When a Zn$_{Mg}$ center in B1 MgO (charge +1, spin 1/2, about D2h symmetry, nucleus: Mg with 6 O at 2.06 to 2.23 Å, 2.23 Å from the atom with the most spin, mean of 2 alike) is calculated with PBEsol on HSE06 geometries (remark: not a gapped ground state in this method), the ²⁵Mg quadrupolar coupling constant C$_{Q}$ is 4.26 MHz and the spin density integrated over the atom's Voronoi cell is 0.003 electrons.